Calculated properties

r2SCANh gives Bi3AgO4Br2 (space group #38) a ΔEf of -1.11 eV atom⁻¹. DFT (r2SCAN) gives L21 GaCoFe2 (space group #225) a ΔEf of -0.06 eV atom⁻¹. DFT (r2SCAN) gives Al2ZnCu2Te5 (space group #5) an atomic volume of 27.7 Å^3/atom. hybrid DFT (HSE06) predicts that CsLu5Se8 (space group Immm) has a calculated Eg^dir of 2.42 eV.